Calculated properties

Crystal; Symmetry; System; Functional; Remark; Result
single Fe atom on Te-deficient freestanding monolayer 1H-MoTe₂, one Te atom removed from the top surface; -; landing site when arriving from above; r2SCAN+rVV10; this method missed its lab check; z − z_mid, with z_mid the mid-plane of the sheet 1.39 Å
(110)-oriented MgF₂ surface; -; reaction Mg* + 2 F* + 2 pyridine(g) → Mg vacancy + MgF2(py)2(g) (py = pyridine) at a top Mg atom (originally bonded to 5 F), A = 1.58 nm² per surface cell; rev-vdW-DF2//r2SCAN+rVV10; not checked against measurements; overall reaction energy, normalised to the number of atoms removed 3.03 eV
β-Si3N4(0001) with 6.0 F and 6.0 NH per nm²; -; etch step (*N)2(*NH)SiF + H2O(g) → (*N)2SiF(OH)···*NH2 (H2O adding across the Si-N back bond (to *NH)), 1.50 nm² cell; transition-state theory on HSE06-D3(BJ)//r2SCAN+rVV10; r2SCAN+rVV10 missed its lab check on barriers; "decadic logarithm of the barrier-crossing frequency per vacant site in s⁻¹ from the gas at 1 Torr and 25 °C -20.4; decadic logarithm of the barrier-crossing frequency per vacant site in s⁻¹ from the gas at 1 Torr and 250 °C -10.9; decadic logarithm of the barrier-crossing frequency per vacant site in s⁻¹ from the gas at 1 Torr and 600 °C -5.8; log10 of the rate constant in s⁻¹ for reaction from the adsorbed state at 25 °C -16.6; log10 of the rate constant in s⁻¹ for reaction from the adsorbed state at 250 °C -4.9; log10 of the rate constant in s⁻¹ for reaction from the adsorbed state at 600 °C 1.3"
amorphous 2:3:1 indium-gallium-zinc oxide; -; "O atom (bonded to 1 In, 2 Ga and 1 Zn; to 1 In and 2 Ga without the defect; 3.86 Å from the defect) at interstitial H (charge -1; as H on metal; nearest metals Zn at 1.6 Å, Ga at 1.9 Å, Zn at 2.3 Å, Ga at 2.8 Å and Ga at 3.0 Å)"; DFT-r2SCAN; "such values missed their lab check; a learned potential made the glass; usually not the lowest form at this charge; the sign means little, as η is near 1"; "C_Q(¹⁷O) -2.31 MHz; asymmetry parameter η of the electric field gradient tensor 0.93"
hexagonal Ti₅Si₃; P6₃/mcm, No. 193; molybdenum diffusion by exchange with a vacancy, at a Ti lattice site with a paired Ti vacancy, rich limits bounded by the pure elements or by spontaneously forming vacancies, no competing compounds included; RPBE on r2SCAN geometries; "the same calculation in r2SCAN missed its lab check; a lower path may be missing; diffusion in real samples may be far faster"; "diffusion activation energy at the equilibrium vacancy concentration under Ti-rich conditions 5.53 eV; diffusion activation energy at the equilibrium vacancy concentration under Si-rich conditions 4.33 eV"
O-deficient site (V_O) with added N close to the a-Al₂O₃/a-InGaZn₄O₇ interface; -; 0.2 angstroms inside the InGaZn₄O₇ (amorphous) from interface 2; DFT-r2SCAN; "one site in one model; shallow levels aren't counted; includes a wider rearrangement of the stack"; "energetically favored charge state with the Fermi level at the top of the valence band of amorphous InGaZn₄O₇ 3 e; q at EF = E_CBM of amorphous InGaZn₄O₇ -1 e"
antipolar orthorhombic (Pbca) ZrO2 with Ca on 3.12% of the cation sites, compensating vacancies on 1.56% of the O sites and uncompensated vacancies on 1.56% of the O sites; -; stress-free, one quasi-random Zr31CaO62 cell; r2SCAN+rVV10; not checked against measurements; "shortest pseudocubic lattice parameter 5.034 Å; intermediate axis length of the pseudocubic unit cell 5.097 Å; longest pseudocubic axis 5.261 Å"
ZrO₂ with the monoclinic P21/c structure, Ca acceptors on 3.12% of the cation sublattice, O-site vacancies (1.56%) providing charge compensation; -; fully relaxed, single Zr₃₁CaO₆₃ SQS; DFT-r2SCAN; not checked against measurements; energy difference from the polar Pca2_1 phase, E − E(Pca2_1) -44.8 meV per formula unit